Calculated properties

Crystal	Symmetry	System	Theory	Remark	Result
C in place of one Ti atom 0.2 Å below the TiN(100) surface	-	C does not stay on-site when relaxed	RPBE on rescaled rev-vdW-DF2 geometries	the same calculation in rev-vdW-DF2 missed its lab check on pure metals; a host atom moved far off its site	energy cost of replacing one titanium atom by carbon, relative to gaseous CH4 less 2 H2 and to solid titanium 6.12 eV
bond scission of adsorbed SiH3 that gives SiH2* and H* on ruthenium (10-11)	-	-	harmonic transition-state theory on rev-vdW-DF2	this method missed its lab check on barriers	log10 of the backward rate constant in site⁻¹ s⁻¹ at 300 °C and unit coverages 10.4
gaseous triethoxoantimony (Sb(OEt)3)	-	Sb atom (bonded to 3 O), free molecule	r2SCAN ΔSCF on r2SCAN+rVV10 geometries	its lab check passed, but lacked some of these elements; its calibration, in a metal, may not carry over	Sb 3d5/2 BE (vs. E_vac, one-point calibration to experiment) 535.89 eV
gaseous Htriaz	-	name: 1,3-diisopropyltriazene	r2SCAN-D4//ωB97X-D3(BJ)	not checked against measurements; more diffuse functions might bind the anion more; the ion is at best metastable	anion vertical detachment energy 0.18 eV
tetragonal NiHf4P	P4/mcc, no. 124	structure optimized with r2SCAN	LAK	-	specific Sharvin conductance, (001) plane 0.492 ×10¹⁵ S/m²; specific Sharvin conductance, (100) plane 0.349 ×10¹⁵ S/m²; specific Sharvin conductance, (110) plane 0.355 ×10¹⁵ S/m²; specific Sharvin conductance, (101) plane 0.453 ×10¹⁵ S/m²; specific Sharvin conductance, (111) plane 0.432 ×10¹⁵ S/m²
free pair of neutral sodium and argon atoms	-	lowest unrestricted SCF solution located	scalar-relativistic r2SCAN	-	net number of unpaired electrons at 0.45 Å 1; net number of unpaired electrons at 0.6 Å 1; net number of unpaired electrons at 0.7 Å 1; net number of unpaired electrons at 0.8 Å 1; net number of unpaired electrons at 0.9 Å 1; net number of unpaired electrons at 1 Å 1
the reaction CHNH2* → NH2* + CH* on Al/Rh-terminated RhAl(110)	-	-	rev-vdW-DF2	this method missed its lab check	activation energy (Ea) relative to the adsorbed reactant state 1.00 eV
α-aluminium oxide	R-3c, no. 167	defect pair of Ge incorporated on the Al sublattice and N incorporated on the O sublattice (GeAl–NO), in the q = 0 charge state	r2SCAN meta-GGA	-	atoms-in-molecules (AIM) charge of one oxygen atom 2.2 Å from the defect's center -1.59 e; atoms-in-molecules (AIM) charge of one aluminum atom 2.2 Å from the defect's center 2.51 e; mean Bader charge per atom for 3 O atoms lying 2.3 Å from the defect center -1.56 e; atoms-in-molecules (AIM) charge of one aluminum atom 2.4 Å from the defect's center 2.51 e; atoms-in-molecules (AIM) charge of one aluminum atom 2.6 Å from the defect's center 2.51 e; atoms-in-molecules (AIM) charge of one oxygen atom 2.8 Å from the defect's center -1.68 e